When GeSi2S6 [C2/c] is calculated with r2SCAN, the hydrostatic pressure coefficient of the energy gap is 41.0 meV/GPa, the computed V(dE_g/dV) is -1.13 eV, the computed hydrostatic deformation potential of the lowest direct gap (dE/d ln V) is -1.13 eV and the B is 27.6 GPa.
When C4H14Cl2N2S2Te [P-1] is calculated with r2SCAN+rVV10, the hydrostatic pressure coefficient of the energy gap is -56.0 meV/GPa, the computed V(dE_g/dV) is 0.64 eV, the computed hydrostatic deformation potential of the lowest direct gap (dE/d ln V) is 0.86 eV and the B is 11.4 GPa.
When C18H16BrN [P-1, #2] is calculated with r2SCAN+rVV10, the hydrostatic pressure coefficient of the energy gap is -110 meV/GPa, the computed V(dE_g/dV) is 1.22 eV, the computed hydrostatic deformation potential of the lowest direct gap (dE/d ln V) is 0.96 eV and the B is 11.1 GPa.
When Er(ClO4)3 [P6_3/m, #176] is calculated with r2SCAN (remark: 4f levels left out), the hydrostatic pressure coefficient of the energy gap is 80.3 meV/GPa, the computed V(dE_g/dV) is -2.32 eV, the computed hydrostatic deformation potential of the lowest direct gap (dE/d ln V) is -2.67 eV and the B is 28.8 GPa.